{"formula": "monoclinic (P21/c) HfO2 with Sr on 3.12% of the cation sites and compensating vacancies on 1.56% of the O sites", "case": "stress-free, one quasi-random Hf31SrO63 cell", "xc": "r²SCAN+rVV10", "mean Bader charge of Sr [e]": 1.59, "mean Bader charge of Hf [e]": 2.72, "mean Bader charge of O [e]": -1.36}
{"formula": "O at an interstitial site in a-Ga2O3", "case": "site that forms a peroxide in charge state 0, with O–Ga bond lengths of 1.97 and 1.98 Å for one O and 1.94 and 1.95 Å for the other, EF at the CBM, referenced to ½O2", "xc": "DFT-r2SCAN", "remark": "a learned potential made the glass; not checked against measurements, and a related check on crystals missed; one site in one model", "formation energy (charge 0) [eV]": 0.80, "formation energy (charge -2) [eV]": -2.01}